gaseous AuCl(CO) by PBE0-D3(BJ) → R(Au-Cl), central atom-ligand 2.218 Å, R(Au-C), central atom-ligand 1.876 Å, IAO atomic charge at the Au centre 0.56 e, Q_Bader of the central Au 0.42 e
gaseous AuCl by PBE0-D3(BJ) → R(Au-Cl), central atom-ligand 2.212 Å, IAO atomic charge at the Au centre 0.42 e, Q_Bader of the central Au 0.36 e
gaseous AuCl(CNMe), CNMe: methyl isocyanide by PBE0-D3(BJ) → R(Au-Cl), central atom-ligand 2.235 Å, R(Au-C), central atom-ligand 1.902 Å, IAO atomic charge at the Au centre 0.49 e, Q_Bader of the central Au 0.35 e